DFT results

NiAl2 in I4/mmm / DFT-r2SCAN / average volume per atom: 13 A^3/atom
PbCr3O4F6 in Fm-3m / PBE+U / average volume per atom: 10 A^3/atom
CaZrC4 in P-1 / DFT-PBE / average volume per atom: 13 A^3/atom
HfTiO4 in Pmn21 / DFT-PBE / cell parameter a: 3.118 Å / lattice constant b: 9.486 Å / unit-cell parameter c: 4.737 Å / mass per unit volume: 6.882 g/cm^3 / average nearest-neighbor distance ⟨dNN⟩: 2.003 Å / shortest center-to-vertex distance in the Hf coordination polyhedron: 2.066 Å; vs measured: HfTiO4 (Pbcn): density = 7.21 g/cm³
Fe2CoPtB2 in Pma2 / PET-OMat-S (machine-learned potential) / formation energy per atom: -0.2 eV/atom
BaSr2Ta3O9 in Cmmm / MACE-MPA-0 (machine-learned potential) / lowest optical-branch frequency at the BZ center (negative for an imaginary mode): 60.92 cm-1
K2N2O3S3 in Pm / RPBE (remark: doubtful: it includes the strain energy of another functional's geometry) / formation energy per atom: -0.3 eV/atom
GaAl2P3 in P3m1 / HSE06@PBE / calculated direct band gap: 2.981 eV